DFT results

Q: What does r²SCAN+rVV10 shifted to the HSE06 gap give for Br5GaGe [Cc]?
A: The refractive index at 589 nm at 58° to the c axis is 2.08, the refractive index n_b at 589 nm is 2.12 and the principal refractive index at 589 nm (31° from a) is 2.18.

Q: What does r²SCAN shifted to the HSE06 gap give for BeCdS2 [Pmc21]?
A: The index of refraction for a-polarized light (589 nm) is 2.32, the refractive index n_b at 589 nm is 2.42 and the RI at 589 nm (along c) is 2.40.

Q: What does r²SCAN+rVV10 shifted to the HSE06 gap give for Cs2Ag2USe4 [C2/m]?
A: The refractive index approximately perpendicular to (001) at a wavelength of 589 nm is 2.37, the refractive index n_b at 589 nm is 2.63 and the principal refractive index at 589 nm (9° from a) is 2.64.

Q: What does r²SCAN+U+rVV10 shifted to the HSE06 gap give for KCuFeCl5 [C2/c]?
A: The refractive index n_b at 589 nm is 1.39, the refractive index at 589 nm at 19° to the c axis is 1.68 and the principal refractive index at 589 nm (37° from a) is 1.82.

Task: estimate the r²SCAN+rVV10 shifted to the HSE06 gap result for Cl3CuZn [C2/m].
Answer: refractive index at 589 nm at 28° to the c axis 1.82, principal refractive index at 589 nm (34° from a) 1.88 and refractive index n_b at 589 nm 1.88

Task: estimate the r²SCAN+rVV10 shifted to the HSE06 gap result for RbKNaBi [P63mc].
Answer: real part of the refractive index at 589 nm with the electric field perpendicular to c 3.51 and RI at 589 nm (along c) 3.34

Q: What does r²SCAN+rVV10 shifted to the HSE06 gap give for Ag2ZnBr2Cl2 [Pmn21]?
A: The index of refraction for a-polarized light (589 nm) is 1.94, the refractive index n_b at 589 nm is 1.96 and the RI at 589 nm (along c) is 1.97.

Task: estimate the r²SCAN+rVV10 shifted to the HSE06 gap result for C35H24N2O14Rh2 [P-1].
Answer: RI at 589 nm (vibration direction 44° from b) 1.73, refractive index at 589 nm at 38° to the c axis 1.79 and principal refractive index at 589 nm (6° from a) 2.12

Task: estimate the r²SCAN+rVV10 shifted to the HSE06 gap result for F4H2Sn [Cc].
Answer: refractive index at 589 nm at 33° to the c axis 1.58, refractive index n_b at 589 nm 1.59 and principal refractive index at 589 nm (21° from a) 1.65

Q: What does r²SCAN+rVV10 shifted to the HSE06 gap give for C24H20BNa [I-42m]?
A: The real part of the refractive index at 589 nm with the electric field perpendicular to c is 1.88 and the RI at 589 nm (along c) is 1.72.

Q: What does r²SCAN+rVV10 shifted to the HSE06 gap give for Br5CsRb2Sr [Immm]?
A: The index of refraction for a-polarized light (589 nm) is 1.65, the refractive index n_b at 589 nm is 1.64 and the RI at 589 nm (along c) is 1.65.

Q: What does r²SCAN shifted to the HSE06 gap give for CuRbS3Zr [Cmcm]?
A: The index of refraction for a-polarized light (589 nm) is 2.95, the refractive index n_b at 589 nm is 2.62 and the RI at 589 nm (along c) is 3.25.

Task: estimate the r²SCAN+U shifted to the HSE06 gap result for BaCuF7Ni [C2].
Answer: refractive index n_b at 589 nm 1.80, refractive index at 589 nm normal to the bc plane 1.95 and RI at 589 nm (along c) 2.29

Task: estimate the r²SCAN shifted to the HSE06 gap result for MgInVS4 [Imma].
Answer: index of refraction for a-polarized light (589 nm) 3.30, refractive index n_b at 589 nm 2.64 and RI at 589 nm (along c) 2.65

Q: What does r²SCAN+rVV10 shifted to the HSE06 gap give for C6H16FeN2O6P2 [P-1]?
A: The principal refractive index at 589 nm (41° from a) is 1.73, the refractive index at 589 nm at 25° to the c axis is 1.93 and the RI at 589 nm (vibration direction 32° from b) is 2.23.

Task: estimate the r²SCAN+rVV10 shifted to the HSE06 gap result for GaI4Li [P21/c].
Answer: refractive index n_b at 589 nm 2.12, refractive index at 589 nm at 38° to the c axis 2.15 and principal refractive index at 589 nm (40° from a) 2.18

Q: What does r²SCAN+rVV10 shifted to the HSE06 gap give for BiK2Te4Y [P2/m]?
A: The refractive index approximately perpendicular to (001) at a wavelength of 589 nm is 3.00, the principal refractive index at 589 nm (5° from a) is 3.61 and the refractive index n_b at 589 nm is 3.69.

Task: estimate the r²SCAN shifted to the HSE06 gap result for Ac3O6Pt [P2/m].
Answer: refractive index n_b at 589 nm 1.96, principal refractive index at 589 nm (39° from a) 1.97 and refractive index at 589 nm at 25° to the c axis 2.22

Task: estimate the r²SCAN+U shifted to the HSE06 gap result for AgAlF6Ni [P-31c].
Answer: real part of the refractive index at 589 nm with the electric field perpendicular to c 1.49 and RI at 589 nm (along c) 1.47

Task: estimate the r²SCAN shifted to the HSE06 gap result for Ac2H4Te [R-3m].
Answer: real part of the refractive index at 589 nm with the electric field perpendicular to c 2.61 and RI at 589 nm (along c) 2.66

Q: What does r²SCAN shifted to the HSE06 gap give for Li2TaNbS4 [P-6m2]?
A: The real part of the refractive index at 589 nm with the electric field perpendicular to c is 5.15 and the RI at 589 nm (along c) is 3.12.

Q: What does r²SCAN+rVV10 shifted to the HSE06 gap give for SiTe2 [I-42d]?
A: The real part of the refractive index at 589 nm with the electric field perpendicular to c is 3.37 and the RI at 589 nm (along c) is 3.22.

Q: What does r²SCAN+rVV10 shifted to the HSE06 gap give for C4H14N2O7S2Zn [P-1]?
A: The principal refractive index at 589 nm approximately along b* is 1.65, the principal refractive index at 589 nm (12° from a) is 1.66 and the refractive index at 589 nm at 10° to the c axis is 1.68.

Q: What does r²SCAN+U+rVV10 shifted to the HSE06 gap give for KFeBr3 [Pnma]?
A: The index of refraction for a-polarized light (589 nm) is 1.93, the refractive index n_b at 589 nm is 1.94 and the RI at 589 nm (along c) is 1.95.

Q: What does r²SCAN shifted to the HSE06 gap give for F6IK [R-3]?
A: The real part of the refractive index at 589 nm with the electric field perpendicular to c is 1.71 and the RI at 589 nm (along c) is 1.73.

Q: What does r²SCAN shifted to the HSE06 gap give for LaAgAsF [P4/nmm]?
A: The real part of the refractive index at 589 nm with the electric field perpendicular to c is 4.93 and the RI at 589 nm (along c) is 4.18.

Task: estimate the r²SCAN+U shifted to the HSE06 gap result for Na2Ce2TiSiO6(CO3)2 [P-1].
Answer: principal refractive index at 589 nm approximately along b* 1.77, refractive index approximately perpendicular to (001) at a wavelength of 589 nm 1.80 and principal refractive index at 589 nm (6° from a) 1.85

Q: What does r²SCAN shifted to the HSE06 gap give for Cu10Mn2S13Sb4 [I-42m]?
A: The real part of the refractive index at 589 nm with the electric field perpendicular to c is 3.65 and the RI at 589 nm (along c) is 3.75.

Task: estimate the r²SCAN+rVV10 shifted to the HSE06 gap result for C6H12Li2O12S2 [P-1].
Answer: principal refractive index at 589 nm (48° from a) 1.55, RI at 589 nm (vibration direction 19° from b) 1.79 and refractive index at 589 nm at 46° to the c axis 1.81

Q: What does r²SCAN+rVV10 shifted to the HSE06 gap give for AtBr2Rb [R-3m]?
A: The real part of the refractive index at 589 nm with the electric field perpendicular to c is 1.56 and the RI at 589 nm (along c) is 2.28.

Q: What does r²SCAN+U shifted to the HSE06 gap give for GaNiO4Tl [Imma]?
A: The index of refraction for a-polarized light (589 nm) is 2.23, the refractive index n_b at 589 nm is 2.23 and the RI at 589 nm (along c) is 2.25.

Task: estimate the r²SCAN+rVV10 shifted to the HSE06 gap result for Cd2Cl8Pd [C2/m].
Answer: principal refractive index at 589 nm (26° from a) 2.34, refractive index n_b at 589 nm 2.82 and refractive index at 589 nm at 29° to the c axis 3.38